DFT (r2SCAN) gives Li8TaNb7O24 in R3 a mean Bader basin volume (Li) of 3.0 Å³, a mean Bader basin volume (Ta) of 9.1 Å³, a mean Bader basin volume (Nb) of 9.1 Å³ and a mean Bader basin volume (O) of 13.6 Å³.